First-principles data

- ordered Hf₀.₈Zr₀.₂N (R-3m, No. 166), biaxial ε∥ = +2%, (010) plane: PET-OMAD-S (machine-learned potential) elastic strain energy 13.47 meV atom⁻¹, average in-plane stress (σxx + σyy)/2 (tensile > 0) 9.049 GPa
- cubic silver oxide, +3.6% shear deformation between [001] and [110]: PBEsol elastic strain energy -0.251 meV atom⁻¹, shear stress -0.102 GPa